Crystal & Space group & Case & Functional & Remark & Result \\
\hline
monoclinic hafnium oxide & - & (Nb$_{\mathrm{Hf}}$–Al$_{\mathrm{Hf}}$) defect complex, charge +1, spin 1/2, about C1 symmetry, nucleus: Nb with 7 O at 1.94 to 2.27 Å, part of the defect, 4.04 Å from the atom with the most spin & HSE06 & a lower, rearranged state exists & N↑ − N↓ in the atom's Voronoi cell -0.001 electrons; d-projected spin magnetization within the atom's PAW sphere -0.001 electrons \\
hexagonal lanthanum oxide & P$\bar{3}$m1 & (Y$_{\mathrm{La}}$–Si$_{\mathrm{La}}$) defect complex, charge +1, atom: Y with 6 O at 2.23 to 2.48 Å, part of the defect & PBEsol ΔSCF on r2SCAN geometries & such values missed their lab check, which had only other elements & Y 3d binding energy minus that of yttrium substituting for lanthanum in charge state 0 0.12 eV \\
monoclinic zirconia & P2$_1$/c & (Sc$_{\mathrm{Zr}}$–C$_{\mathrm{O}}$) defect complex, charge 0, spin 1/2, on the O site with 3 Zr at a mean 2.09 Å, about C1 symmetry, nucleus: O with 3 Zr at 2.01 to 2.11 Å, 2.82 Å from the atom with the most spin & HSE06 & this charge is never the stable one & ¹⁷O isotropic hyperfine coupling constant -7.07 MHz; uniaxial hyperfine constant b of the oxygen-17 nucleus (A∥ = a + 2b) -2.45 MHz; quadrupolar coupling constant χ of oxygen-17 0.92 MHz; nuclear quadrupole coupling asymmetry η 0.71; N↑ − N↓ in the atom's Voronoi cell 0.014 electrons; s-projected spin magnetization within the atom's PAW sphere 0.001 electrons \\
Zn$_2$SiO$_4$ (amorphous) & - & reaction Si-O + H2 → Si-H + H-O of one molecule with one Si-O bond, one scissile bond (1.62 Å, chosen for a low TS), attacked Si center bound to 4 O, leaving-group O to 1 Si and 2 Zn at 120° and 141° to the scissile bond & r2SCAN+rVV10 & a learned potential made the glass; other bonds change too; reducing the cations instead may be far more favourable; the attacked bond doesn't fully break & ΔZPE of reaction (vs. free molecule + bare glass) 0.24 eV \\
alpha-quartz silica & - & (Zr$_{\mathrm{Si}}$–B$_{\mathrm{Si}}$) defect complex, ground-state configuration in each charge state & HSE06 & not checked against measurements & lowest eigenvalue of the elastic dipole tensor in charge state -1, with the Fermi level at the VBM (positive for lattice expansion) -3.4 eV; elastic dipole tensor, middle principal component, q = -1, E$_F$ at VBM, positive if the defect expands the lattice 0.7 eV; most positive principal value of the elastic dipole tensor for charge state -1, Fermi level pinned at the VBM (positive for an expansive defect) 7.9 eV \\
reaction AlH(CH3)2* → Al(CH3)2* + H* on Al-terminated RuAl(100) precovered with 1.9 tmm per nm² & - & 1.07 nm² cell, tmm: trimethylenemethane & harmonic transition-state theory on RPBE//rev-vdW-DF2 & - & log₁₀ of the forward rate constant k$_f$ (s⁻¹) at 200 °C -1.5; log₁₀ of the forward rate constant k$_f$ (s⁻¹) at 300 °C 1.1; log₁₀ of the forward rate constant k$_f$ (s⁻¹) at 400 °C 3.0; log10 of the reverse rate constant in s⁻¹ at 300 °C, per site at unit coverages 8.2; log10 γ (reaction probability per gas-phase collision with the surface, no blocking by the layer, 300 °C) -9.4 \\
Si dangling bond backed by two Si and one Ge near the SiO$_2$/Si$_{0.5}$Ge$_{0.5}$(001) interface, with the Si$_{0.5}$Ge$_{0.5}$ strained to Si & - & 0.8 Å into the Si0.5Ge0.5 from interface 2, total charge +1, reaction: Si-H + H on an anion → bare Si + H2 & HISS + transition-state theory with a kT/h prefactor & one path at one site in one model; the H2 is bound to the site; the same calculation in HSE06 missed its lab check & zero-point-corrected log10 of the reverse reaction rate in s⁻¹ at 125 °C 8.6; zero-point-corrected log10 of the reverse reaction rate in s⁻¹ at 400 °C 10.6 \\
orthorhombic antimony trisulfide & - & Ga$_{\mathrm{Sb}}$ center, at the 4c position, 5 × S at ⟨d⟩ = 2.70 Å & HSE06 & a further charge may be stable; a charge may not be stable; a lower state may be missing & lowest stable charge state q -2 e \\
the reaction Co(PF3)3* → Co(PF3)2* + PF3* on Co(0001) & - & - & rev-vdW-DF2 & - & TS Co···F distance (bond cleavage) 2.64 angstrom; magnitude of the imaginary vibrational wavenumber at the saddle point, slab kept rigid 41 cm-1; net adsorbate charge at the transition state from Bader analysis -0.29 e; ΔE$_{ZPE}$‡ for the forward reaction -0.02 eV \\
the reaction Ir(EtCp)(chd)* → Ir(EtCp)* + chd* on Ir(111) precovered with 3.7 NH per nm² & - & 1.61 nm² cell, chd: 1,3-cyclohexadiene & rev-vdW-DF2 & this method missed its lab check on clean surfaces' barriers; the layer has a lower arrangement that the search missed; the search may have missed a lower arrangement of the layer; DFT didn't follow the whole path & activation barrier relative to the adsorbed reactant 1.60 eV; apparent activation energy relative to the gas-phase reactant 0.66 eV \\
OH-terminated amorphous InGaZnO$_4$ (6.9 OH nm⁻²) & - & reaction O-H* + ZrCp(NMe2)3 → O-Zr(C5H5)(NMe2)2* + HNMe2 (first ligand exchange), 1.16 nm² surface cell & HSE06-D3(BJ)//r2SCAN+rVV10 & one patch of a glass that a learned potential made & calculated thin-slab E$_g$ including surface states prior to reaction 3.00 eV; pre-reaction HOMO level of the slab relative to E$_{vac}$ -6.69 eV; slab LUMO energy relative to vacuum before the reaction step -3.68 eV; calculated thin-slab band gap including surface states at the transition state 2.48 eV; calculated thin-slab band gap with surface states for the product surface after any gaseous product has desorbed 2.66 eV; vacuum-referenced highest occupied level of the reacted slab once any volatile product has desorbed -5.68 eV \\
rutile tin dioxide & - & (Sb$_{\mathrm{Sn}}$–Ga$_{\mathrm{Sn}}$) defect complex, charge +1, spin 1/2, about Cs symmetry, nucleus: Sb with 6 O at 1.97 to 2.01 Å, part of the defect, 4.88 Å from the atom with the most spin & HSE06 & the isotropic part lacks core polarization & ¹²¹Sb principal hyperfine coupling constant of smallest magnitude -0.38 MHz; antimony-121 hyperfine interaction tensor eigenvalue of second-largest magnitude -0.78 MHz; largest-magnitude principal component of A(¹²¹Sb) -0.97 MHz \\
a single Co adatom on Ru(0001) with Mg in a quarter of its top layer & - & - & r2SCAN+rVV10 & this method missed its lab check on metal adatoms; the slab's magnetism may be an artefact; the added element's arrangement is assumed & adsorption energy referenced to the isolated gas-phase atom (negative if bound) -4.312 eV \\
Ca/Si co-substituted wurtzite GaN with cation-site fractions of 16.7% Ca and 16.7% Si & - & +2% biaxially strained (0001) film, disorder represented by a single Ga$_{32}$Ca$_8$Si$_8$N$_{48}$ SQS, concerted polarization flip through the flat-layered hexagonal structure & r2SCAN+rVV10 & this method missed its lab check; real films switch at far lower fields & intrinsic coercive field from the maximum slope of the switching path, forward 36.6 MV/cm; intrinsic switching field from the maximum slope of the energy path, backward 38.0 MV/cm \\
COOH adsorbed on Mo(321) precovered with 2.7 CH2CHCH2 per nm² & - & 1.11 nm² cell & rev-vdW-DF2 & this method missed its lab check on clean surfaces & formation energy referenced to gas-phase H$_2$O, CH$_4$ and H$_2$ 0.54 eV; coverage-induced change in adsorption energy from the clean surface (positive if weaker) 0.17 eV \\
otherwise hydrogen-covered InN(0001) surface & - & reaction C2H5* → C2H5(g) (desorption of a radical) at a surface In atom, 75% H coverage of the top-layer atoms, H bonded to a neighbouring In, lateral cell area 1.30 nm² & r2SCAN+rVV10 & not checked against measurements & energy of desorption 2.10 eV \\
amorphous In-Ga oxide (In:Ga = 1:1) & - & O atom (neighbours In at 2.04 Å (which has 6 O), In at 2.08 Å (7 O), In at 2.10 Å (3 O); 2.97 Å from the defect) at an O vacancy with one H 2.5 Å away (charge -1; as H on metal; the missing O was bonded to 3 In; the metals nearest to the vacant site are In at 1.6 Å, In at 1.9 Å, In at 2.2 Å, Ga at 3.2 Å and In at 3.5 Å) & LAK ΔSCF on r2SCAN geometries & not checked against measurements; a learned potential made the glass; metals trap two of the electrons, and in HSE06 such forms are almost never as stable as charge +1; without the cell's charged background, about 0.2 eV higher per unit of positive charge & O 1s BE shift vs. mean O BE of the defect-free film -0.73 eV \\
antiparallel bilayer of CdI2-type ZnBr2 on ZrS2 in AbC CbA stacking & - & site order bottom to top, uppercase = anion, coherently strained layers & rev-vdW-DF2 & not checked against measurements; sensitive to the choice of valence shells & stacking energy ΔE$_{stack}$ relative to the AbC AcB registry 61.29 meV per unit cell; interlayer distance between facing atomic planes 3.635 angstrom \\
cleavage of the Si–Si bond in the Si cluster model SiH(SiH$_3$)$_2$-SiH$_3$ by HF in water & - & 4 added explicit waters, c(etchant) = 1 mol/L, direct no-adduct path instead of the lowest path located & LC-ωPBE-D3(BJ)/SMD//B3LYP-D4 & this method missed its lab check & overall free-energy barrier ΔG‡ (25 °C, largest climb from the reactants or any earlier minimum) 138.2 kJ mol⁻¹ \\
(001)-oriented SnF$_4$ surface & - & reaction Sn(OCH3)2* + F* + Si(CH3)3(OCH3)(g) → Sn(OCH3)3* + SiF(CH3)3(g) at a top Sn atom (originally bonded to 6 F), surface unit cell of 1.65 nm² & r2SCAN+rVV10 & not checked against measurements & reaction energy of ligand uptake -0.34 eV \\
HfSiO4 & I41/amd & Ti on Hf's site next to a vacancy of Si, charge -3, spin 1/2, about Cs symmetry, nucleus: O with 2 Hf at 2.05 to 2.12 Å and 1 O at 2.21 Å, with the most spin & HSE06 & - & atomic p spin population ρ$_p$ (PAW sphere) 0.707 electrons \\
cubic diamond (carbon) & - & N$_{\mathrm{i}}$ center, spin magnetic moments of 0 and 1 μB in charge states +1 and 0, respectively & r2SCAN & - & total mass-weighted distortion ΔQ (+1/0) 0.42 amu^½ Å; largest atomic displacement between the +1 and 0 charge states 0.04 angstrom \\
one additional O atom incorporated in an amorphous Ni$_{60}$Nb$_{40}$ matrix & - & no ZPVE, mean of per-cell values & PBEsol on rescaled r2SCAN geometries & not checked against measurements; an unconverged hop may be higher; a most stable site has a host atom moved to another place, and a lower one may have been missed; for H in metallic glasses such barriers are mostly above the measured ones; a learned potential made the glass & diffusion activation energy E$_D$ 1.73 eV \\
amorphous In-Ga-Zn-O (In:Ga:Zn = 3:2:1) & - & O atom (neighbours Ga at 1.84 Å (which has 4 O), In at 2.04 Å (6 O), In at 2.28 Å (6 O)), defect-free, melt-quenched sample 1, broadened by 1 eV, energy scale aligned to the experimental peak of ZnO & r2SCAN with half a core hole & not checked against measurements; a learned potential made the glass & O K-edge absorption cross section at the 1st of 2 peaks 0.92 Mb; oxygen K-edge photoabsorption cross section at peak 2 of 2 1.06 Mb \\